Computed values

1. TlCoCl3 [P6_3/mmc], AFM ↑↓↑↓: MS-B86bl magnetization M 0.0 μB/atom
2. RhCo2Pt2 [C2/m]: PBEsol+SOC magnetization M 1.0 μB/atom
3. Fe4CoGa2 [R-3m]: LDA magnetization M 1.1 μB/atom
4. Ni7Au2 [P-62m]: WC magnetization M 0.5 μB/atom